DFT results

Task: estimate the HSE result for ordered In0.5Al0.5Te in C2/m.
Answer: CBM effective mass 0.34 m₀

Task: estimate the r²SCAN result for F2 Te1 Th1 in Pmmn (remark: doubtful).
Answer: CBM effective mass 3.46 m₀

Task: estimate the optPBE-vdW result for Ge3 Si11 in R3m.
Answer: CBM effective mass 0.27 m₀

Task: estimate the GGA-PBEsol result for C3 O8 Si1 in C2.
Answer: CBM effective mass 0.81 m₀

Q: What does r2SCAN+rVV10 give for S2 Sn1 Zn1 in P63mc?
A: The CBM effective mass is 0.36 m₀.

Task: estimate the r²SCAN result for Cr2 O6 Sb1 Sc1 in R3 (remark: not the ground state; doubtful).
Answer: CBM effective mass 1.89 m₀

Q: What does r2SCAN+D4 give for B1 Cu1 S1 Se1 in I212121 (remark: doubtful)?
A: The CBM effective mass is 0.43 m₀.

Q: What does GGA-PBEsol give for Sr3SnO4 in Amm2?
A: The CBM effective mass is 1.12 m₀.